Calculated properties

- cubic yttrium(III) oxide in Ia-3, complex formed by yttrium-site hafnium and a native oxygen interstitial, charge +1, on the Y site with 6 O at 2.25 to 2.33 Å, atom: Hf with 7 O at 2.10 to 2.19 Å, part of the defect: r2SCAN meta-GGA ground-state q_Bader(Hf) 2.60 e
- Hf substituting for W in amorphous W39Si23N38, avg. over sites: r2SCAN meta-GGA (remark: a learned potential made the glass) electrons lost by Hf according to Bader charge analysis 1.74 e, volume enclosed by the zero-flux surfaces around Hf 12.5 Å3, magnetic moment of the hafnium atom, m(Hf) 0 μB, shortest interatomic distance from Hf 2.13 angstrom
- monoclinic HfO2(-111) hydroxylated to 2.3 bridged and 2.3 terminal OH groups/nm², surface Hf atom (bonded to 6 O, and to F of the adsorbate; 1.5 Å below the adsorbate-free surface's top heavy atom) beside reacted SiMe3F (split into C3H9Si (on O) and F (on Hf)), coverage = 0.76/nm2: r²SCAN on r²SCAN+rVV10 geometries (remark: other products may be lower) ground-state partial charge on Hf from Bader analysis 2.71 e, final-state Bader charge of Hf, including the core-hole charge 2.87 e
- uncovered (100) face of Si0.5Ge0.5, reconstructed into asymmetric dimers with primitive (2×2) periodicity, Hf atom (bonded to 4 N, and to 2 Ge of the surface) of intact adsorbed Hf(NMe2)4, coverage = 0.82/nm2: r²SCAN on r²SCAN+rVV10 geometries (remark: one random arrangement of the alloy; a bond of the surface opens; less sure, as electrons probably drifted into a level that the hole pulls down) final-state Bader charge of Hf, including the core-hole charge 2.05 e, Bader electrons gained by the adsorbate upon core-hole creation (overestimates the charge transfer) 0.62
- hexagonal Ti2AlC in P6_3/mmc, vacancy-mediated migration of hafnium, occupying the Al lattice site, associated with a missing Al atom: r2SCAN meta-GGA net Bader charge of the Hf atom in the transition state -0.09 e, μ(Hf) at the transition state 0.33 μB, V_rel (saddle point) 5.7 Å3, nearest hafnium-titanium distance at the transition state 2.90 angstrom, nearest hafnium-aluminum distance at the transition state 3.04 angstrom